Task: estimate the HSE06 result for the (001) surface of NaHF2 (Pnnm) (10.3 Å film).
Answer: slab thickness between the outermost nuclei 8.679 Å and minimum distance between any two atoms 1.132 Å

Q: What does PBEsol give for Pd5Ni2(100) surface (I4/mmm) (5.4 Å thick film) (remark: doubtful: the cells may differ in a second way, such as a distortion that only some of them made, so their differences needn't come from the stated change)?
A: The slab thickness between the outermost nuclei is 4.641 Å.

Task: estimate the PBEsol result for UCoSn(10-10) surface (P-62m) (6.0 Å thick film).
Answer: slab thickness between the outermost nuclei 4.620 Å

Q: What does r2SCAN give for K5HBr4(100) surface (I4/mmm) (9.2 Å thick film)?
A: The slab thickness between the outermost nuclei is 7.479 Å and the minimum distance between any two atoms is 2.849 Å.